First-principles data

amorphous HfO₂ with 6.7 OH/nm², reaction O-H* + Ru(tmm)(CO)3 → O-Ru(CO)3(tmm·H)* (Ru(tmm)(CO)3 = tricarbonyl(trimethylenemethane)ruthenium) at a full inhibitor layer of trimethoxy(propyl)silane (bound by Si(nPr)(OMe)3 + H* → SiC5H13O2* + CH4O; 2.5 per nm²), less one molecule per cell,, supercell area 1.19 nm², p_gas = 10 Pa / transition-state theory on HSE06-D3(BJ)//r2SCAN+rVV10 (remark: not checked against measurements; one patch of a glass that a learned potential made; other bonds change too; with estimated vibrations) / base-10 logarithm of the per-site net rate in s⁻¹ at 150 °C, assuming no competing reactions -13.1 / base-10 logarithm of the per-site net rate in s⁻¹ at 250 °C, assuming no competing reactions -10.9 / base-10 logarithm of the per-site net rate in s⁻¹ at 350 °C, assuming no competing reactions -9.4
bare Ru(0001) surface, reaction AlMe3 → AlCH3* + CH3* + CH3* (in which further bonds part too; AlMe3 = trimethylaluminium), supercell area 1.01 nm², p_gas = 10 Pa / transition-state theory on rev-vdW-DF2//r2SCAN+rVV10 (remark: this method missed its lab check on sticking probabilities; an upper limit; no saddle was found; other bonds change too) / base-10 logarithm of the per-site net rate in s⁻¹ at 150 °C, assuming no competing reactions 4.5 / base-10 logarithm of the per-site net rate in s⁻¹ at 250 °C, assuming no competing reactions 4.4 / base-10 logarithm of the per-site net rate in s⁻¹ at 350 °C, assuming no competing reactions 4.4 / base-10 logarithm of the per-site net rate in s⁻¹ at 450 °C, assuming no competing reactions 4.4
methylated amorphous SiO2 (a model of SiOCH), with 2.8 Si-CH3 and 1.4 OH per nm², reaction O-H* + Ti(NMe2)4 → O-Ti(NMe2)3* + HNMe2 (Ti(NMe2)4 = tetrakis(dimethylamido)titanium), 1.45 nm² cell, gas at 10 Pa / transition-state theory on rev-vdW-DF2//r2SCAN+rVV10 (remark: this method missed its lab check on sticking probabilities; an upper limit; no saddle was found; one patch of a glass that a learned potential made; the slab may have a lower form) / base-10 logarithm of the per-site net rate in s⁻¹ at 150 °C, assuming no competing reactions 4.2 / base-10 logarithm of the per-site net rate in s⁻¹ at 250 °C, assuming no competing reactions 4.2 / base-10 logarithm of the per-site net rate in s⁻¹ at 350 °C, assuming no competing reactions 4.1 / base-10 logarithm of the per-site net rate in s⁻¹ at 450 °C, assuming no competing reactions 4.1
bare amorphous Al₂O₃ substrate, reaction O-[C4H12NSi]* + MoO2Cl2 → O-MoOCl2(O[C4H12NSi])* at a full inhibitor layer of (dimethylamino)trimethylsilane (bound by SiMe3(NMe2) → SiC4H12N* + CH3*; 0.9 per nm²), supercell area 1.11 nm², p_gas = 10 Pa / transition-state theory on HSE06-D3(BJ)//r2SCAN+rVV10 (remark: not checked against measurements; an unconfirmed saddle; one patch of a glass that a learned potential made; the product can fall back, so it assumes a further step that takes 1 s; with estimated vibrations) / base-10 logarithm of the per-site net rate in s⁻¹ at 250 °C, assuming no competing reactions -13.3 / base-10 logarithm of the per-site net rate in s⁻¹ at 400 °C, assuming no competing reactions -10.4 / base-10 logarithm of the per-site net rate in s⁻¹ at 550 °C, assuming no competing reactions -9.7
(0001) surface of β-Si₃N₄ with 6.0 OH and 6.0 NH groups per square nanometre, reaction O-H* + Hf(NEtMe)4 → O-Hf(NEtMe)3* + HNEtMe (Hf(NEtMe)4 = tetrakis(ethylmethylamido)hafnium), supercell area 1.50 nm², p_gas = 10 Pa / transition-state theory on optB88-vdW//r2SCAN+rVV10 (remark: r2SCAN+rVV10 missed its lab check on sticking probabilities; an upper limit; no saddle was found; the slab has a lower form) / base-10 logarithm of the per-site net rate in s⁻¹ at 150 °C, assuming no competing reactions 4.1 / base-10 logarithm of the per-site net rate in s⁻¹ at 250 °C, assuming no competing reactions 4.1 / base-10 logarithm of the per-site net rate in s⁻¹ at 350 °C, assuming no competing reactions 4.0 / base-10 logarithm of the per-site net rate in s⁻¹ at 450 °C, assuming no competing reactions 4.0
bare Mo(110) surface, reaction Mo(CO)6 → Mo(CO)6* (between the inhibitors) at a full inhibitor layer of (dimethylamino)trimethylsilane (bound by SiMe3(NMe2) → SiC5H14N* + ½ H2; 2.0 per nm²), supercell area 1.54 nm², p_gas = 10 Pa / transition-state theory on rev-vdW-DF2//r2SCAN+rVV10 (remark: not checked against measurements; from a constrained structure, not a true saddle; its electronic state is in doubt; other bonds change too; the inhibitors move aside, over an unknown barrier; the top may be a constrained point on the way into the layer; with estimated vibrations) / base-10 logarithm of the per-site net rate in s⁻¹ at 150 °C, assuming no competing reactions -8.5 / base-10 logarithm of the per-site net rate in s⁻¹ at 250 °C, assuming no competing reactions -7.3 / base-10 logarithm of the per-site net rate in s⁻¹ at 350 °C, assuming no competing reactions -6.3
bare W(110) surface, reaction Mo(C6H6)2 → C12H11Mo* + H* (by C-H scission) at a full inhibitor layer of (dimethylamino)trimethylsilane (bound by SiMe3(NMe2) → SiC5H14N* + ½ H2; 2.0 per nm²), supercell area 1.48 nm², p_gas = 10 Pa / transition-state theory on rev-vdW-DF2//r2SCAN+rVV10 (remark: not checked against measurements; a structure isn't fully relaxed; no path to this product was searched; the inhibitors move aside, over an unknown barrier; with estimated vibrations) / base-10 logarithm of the per-site net rate in s⁻¹ at 150 °C, assuming no competing reactions -13.0 / base-10 logarithm of the per-site net rate in s⁻¹ at 250 °C, assuming no competing reactions -10.7 / base-10 logarithm of the per-site net rate in s⁻¹ at 350 °C, assuming no competing reactions -9.0